Calculated properties

LiMg6MnO8 (P4/mmm), H on the O site (HO) (next to 6 Mg), 1/16 substitution by GGA-PBEsol → electronic DOS in a window of about ±0.4 eV centered on the Fermi energy 0.081 states/eV per atom, spin polarization P close to the Fermi level 63.06 %, total magnetization of the cell 8.909 Bohr magnetons, largest local spin magnetic moment μ_spin 3.565 Bohr magnetons